Compound & Symmetry & Functional & Remark & Result \\
\hline
Na2CdGeS4 & I-4, No. 82 & PBEsol & - & second-order elastic constant C33 26.73 GPa; second-order elastic constant C44 16.68 GPa; ν (Hill average) 0.370; aggregate compressional wave velocity VP 3.721 km/s; transverse elastic wave velocity in the polycrystal 1.688 km/s; Debye characteristic temperature from elastic data 195.1 K \\
Ti4Zn & I4/mmm, No. 139 & HSEsol & doubtful: it relaxed to a cell whose proportions differ from the given one's by over 8% & second-order elastic constant C33 154.6 GPa; second-order elastic constant C44 129.8 GPa; ν (Hill average) 0.275; aggregate compressional wave velocity VP 6.457 km/s; transverse elastic wave velocity in the polycrystal 3.598 km/s; Debye characteristic temperature from elastic data 471.4 K \\
Ta8SiC3 & P-3m1, No. 164 & PBEsol & - & second-order elastic constant C33 441.2 GPa; second-order elastic constant C44 99.75 GPa; highest zone-center phonon frequency of the computed cell 633.3 cm⁻¹; mixing energy relative to Ta2C and Ta2Si in the P-3m1 structure 159.4 meV atom⁻¹; ν (Hill average) 0.308; aggregate compressional wave velocity VP 5.104 km/s \\
Ti4RhAg & P4/mmm, No. 123 & PBEsol & - & second-order elastic constant C33 173.4 GPa; second-order elastic constant C44 89.57 GPa; direction-averaged Drude plasma frequency 3.425 eV; intraband plasma frequency ωp (E ∥ ab) 3.662 eV; Drude ħω_p (c-axis component) 2.892 eV; direction-averaged ρλ 15.40 10⁻¹⁶ Ω m² \\
AgPbP & R3m, No. 160 & PBEsol & - & second-order elastic constant C33 177.1 GPa; second-order elastic constant C44 3.29 GPa; ν (Hill average) 0.354 \\
K4OCl2 & I4/mmm, No. 139 & N12 & - & second-order elastic constant C33 32.41 GPa; second-order elastic constant C44 8.99 GPa; ν (Hill average) 0.244; aggregate compressional wave velocity VP 3.943 km/s; transverse elastic wave velocity in the polycrystal 2.293 km/s; Debye characteristic temperature from elastic data 245.3 K \\
RuRh3Al4 & P4/mmm & PBEsol & - & second-order elastic constant C33 374.5 GPa; second-order elastic constant C44 120.3 GPa; ν (Hill average) 0.263; aggregate compressional wave velocity VP 6.768 km/s; transverse elastic wave velocity in the polycrystal 3.838 km/s; Debye characteristic temperature from elastic data 538.7 K \\
RuCo2Al3 & P4/mmm, No. 123 & PBEsol & - & second-order elastic constant C33 350.2 GPa; second-order elastic constant C44 137.3 GPa; ν (Hill average) 0.243; aggregate compressional wave velocity VP 7.253 km/s; transverse elastic wave velocity in the polycrystal 4.227 km/s; Debye characteristic temperature from elastic data 610.3 K \\
SrIn2H2 & P-3m1, No. 164 & PBEsol & - & second-order elastic constant C33 47.28 GPa; second-order elastic constant C44 29.44 GPa; ν (Hill average) 0.207; aggregate compressional wave velocity VP 3.741 km/s; transverse elastic wave velocity in the polycrystal 2.274 km/s; Debye characteristic temperature from elastic data 281.5 K \\
Pt9Al2Sn & P-3m1, No. 164 & r2SCAN & - & second-order elastic constant C33 374.9 GPa; second-order elastic constant C44 85.27 GPa; ν (Hill average) 0.330; aggregate compressional wave velocity VP 4.547 km/s; transverse elastic wave velocity in the polycrystal 2.289 km/s; Debye characteristic temperature from elastic data 308.2 K \\
Ca2PdZnP2 & P-6m2, No. 187 & PBEsol & - & second-order elastic constant C33 69.22 GPa; second-order elastic constant C44 30.47 GPa; direction-averaged Drude plasma frequency 3.509 eV; intraband plasma frequency ωp (E ∥ ab) 3.971 eV; Drude ħω_p (c-axis component) 2.325 eV; direction-averaged ρλ 20.68 10⁻¹⁶ Ω m² \\
BaMgIn3 & I4mm, No. 107 & PBEsol & - & second-order elastic constant C33 64.42 GPa; second-order elastic constant C44 22.68 GPa; direction-averaged Drude plasma frequency 4.269 eV; intraband plasma frequency ωp (E ∥ ab) 4.798 eV; direction-averaged ρλ 20.59 10⁻¹⁶ Ω m²; ρλ figure of merit for basal-plane transport 16.95 10⁻¹⁶ Ω m² \\